| crystal | space group | case | theory | remark | result |
|---|---|---|---|---|---|
| V2AlC | P63/mmc | Y migration by the vacancy mechanism, on Al's site, paired with a vacancy of Al | r2SCAN | this method missed its lab check; an upper bound; diffusion in real samples may be far faster | activation energy of diffusion with equilibrium vacancies, referenced to bulk Al 3.48 eV |
| the aqueous cleavage of the Ge-Ge bond of GeH(GeH3)2-GeH3 (a cluster model of germanium) by water (helped by NH3) | - | 3 further explicit waters, etchant at 1 mol/L, direct path with no adduct | ωB97M-V/SMD//B3LYP-D4 | this method missed its lab check; no saddle was found, so a constrained structure stands in for it | electronic energy of the first transition state relative to the separated reactants (Ge-O forms and Ge-Ge breaks) 75.6 kJ/mol |
| adsorbate-free amorphous Al2O3 | - | etch step PF3(g) → F (on 1 Al) + PF2 (on 1 O) (PF3 breaking its P-F bond), 1.11 nm² cell | HSE06-D3(BJ)//r2SCAN+rVV10 | not checked against measurements; one patch of a glass that a learned potential made | adsorption energy ΔE_ads of the unreacted species (more negative = more strongly bound) -0.70 eV; energy change on forming the product from the separated reactants -2.20 eV |
| TiC | Fm-3m, #225 | V_Ti–Ar complex, Ar next to 5 Ti and 9 C, host C displaced off the lattice sites | r2SCAN | not checked against measurements; the lowest interstitial has a host atom off its site, which may take a high barrier to reach; the lone vacancy reconstructs, with host C displaced off the lattice sites | interstitial Ar–vacancy binding energy without zero-point correction (positive = attractive) 4.66 eV; Eb of interstitial Ar to the vacancy (with ZPE, Eb > 0 for attraction) 4.66 eV |
| β-Ga2O3 | - | complex of a hydrogen interstitial defect and nitrogen substituting for oxygen, on the O site with 3 Ga neighbours at a mean 1.87 Å, net spin 0 μB at charge +2 and 1 μB at charge +1, in a metastable form at charge +1 | HSE06 | a lower electronic state was found; one charge is never the lowest (negative U); the pair isn't bound at some charges; such values missed their lab check | E_rel (q = +2, from the q = +1 geometry) 2.32 eV; Huang-Rhys parameter for charge state +2, from the relaxed geometry of charge state +1 28; effective vibrational energy ħΩ of the charge +2 state along the +2/+1 configuration coordinate 82 meV; effective vibrational energy ħΩ of the charge +1 state along the +2/+1 configuration coordinate 34 meV |
| TiSi2 | Fddd, #70 | unsupported (010) film with a thickness of 1.24 nm, made, with a the shortest axis and c the longest, 18 atomic layers, both faces Si-terminated and cut 0.72 Å above the next Ti layer, with 4.9 Cl atoms/nm² adsorbed in an ordered layer on the top face | PBEsol on rescaled r2SCAN geometries | this method missed its lab check on elements' work functions | mean work function φ (upper and lower surfaces) 4.74 eV |
| interface model of orthorhombic Hf0.5Zr0.5O2(100) on a-Al2O3 | - | O atom (bonded to 2 Al at 1.85 to 1.94 Å, 1 Hf at 2.29 Å and 1 Zr at 2.34 Å; 2.4 Å from the defect's centre; 0.3 Å into the amorphous Al2O3 from the interface) at an O vacancy (charge 0; at the interface) in a stack | HSE06 | one small model of the interface; the alloy is an ordered stand-in | IAO partial charge on O in the ground state -0.85 e |
| a-SiO2 (4.1 OH/nm²) | - | reaction O-H* + O-B(OiPr)2* → (O)2B(OiPr)* + iPrOH (later ligand exchange; following O-H* + B(OiPr)3 → O-B(OiPr)2* + iPrOH; the grafted B is bonded to one O of the surface), 1.45 nm² cell | rev-vdW-DF2//r2SCAN+rVV10 | r2SCAN+rVV10 missed its lab check on barriers; one patch of a glass that a learned potential made | reaction barrier 0.87 eV; reverse activation barrier Ea,r with respect to the adsorbed products 0.26 eV; maximum rise in energy from any state to a later one on the full reaction and desorption profile 1.03 eV |
| ZrHfO4 | Pc, #7 | nitrogen interstitial defect, net spin 1 μB at charge 0 and 0 μB at charge -1 | HISS | this method missed its lab check | ε(0/-1) − Ev 3.31 eV; Ec − ε(0/-1) 3.19 eV |
| amorphous InZnO_x (In/Zn = 1/5) | - | O atom (bonded to 1 In and 3 Zn; 3.93 Å from the defect) at an O vacancy holding one H (charge -1; as H on metal; the missing O was bonded to 2 In and 2 Zn; nearest metals Zn at 1.8 Å, Zn at 2.0 Å, In at 2.3 Å, In at 2.7 Å and Zn at 3.4 Å) | HSE06 on r2SCAN geometries | such values missed their lab check; a learned potential made the glass; it may ionize in a larger cell; metals trap two of the electrons, and in HSE06 such forms are almost never as stable as charge +1 | NQCC C_Q for ¹⁷O 1.42 MHz |
| interstitial O atom near the interface of Al2O3 with GaN(0001) | - | 0.0 Å into the GaN from interface 2, the N face, (000-1), of GaN against Al2O3, bonded to 3 Ga at charge +2, bonded to 3 Al at charge -2 | HSE06 | one site in one model; the defect moves or rebonds away from this site; its depth differs with its charge | total spin moment in charge state +2 2 μ_B; nearest-neighbor distance of the O atom, to Ga, charge state +2 1.914 Å; IAO atomic charge of O for the defect in charge state +2 -0.73 e; peak single-atom spin from Hirshfeld population analysis, on N, in the +2 charge state 0.74 μ_B |
| amorphous GaZnO_x (Ga/Zn = 1/2) | - | Ga atom (bonded to 4 O; 3.05 Å from the defect) at interstitial H (charge -1; as H on metal; nearest metals Zn at 1.6 Å, Zn at 1.6 Å, Ga at 3.0 Å, Zn at 3.5 Å and Zn at 3.6 Å) | r2SCAN | such values missed their lab check; a learned potential made the glass; usually not the lowest form at this charge; includes a lasting rearrangement of the glass | C_Q (e²qQ/h) of ⁷¹Ga -11.7 MHz; electric field gradient asymmetry parameter 0.30 |